DFT results

Fm-3m ThO2(111) covered by R-3m Bi(0001) by r²SCAN+rVV10 (remark: this method failed a lab check: work of separation) => work of separation (WoS) 0.36 J/m^2
Pnma SrY2O4(100) covered by Pbam Y4C5(010) by r²SCAN+rVV10 (remark: this method failed a lab check: work of separation) => work of separation (WoS) 0.99 J/m^2